Computed values

an N vacancy with added 2 F near the interface of Si3N4 on Si(001), 0.1 Å into the Si from interface 1; hybrid DFT (HSE06) (remark: one site in one model; not checked against measurements); binding energy (positive if bound) relative to 2 separate atoms of interstitial F 4.5 Å into the amorphous Si3N4 (Fermi level at the VBM of Si) 6.17 eV; binding energy (positive if bound) relative to 2 separate atoms of interstitial F 4.5 Å into the amorphous Si3N4 (Fermi level at mid-gap of Si) 4.84 eV; binding energy (positive if bound) relative to 2 separate atoms of interstitial F 4.5 Å into the amorphous Si3N4 (Fermi level at the CBM of Si) 3.21 eV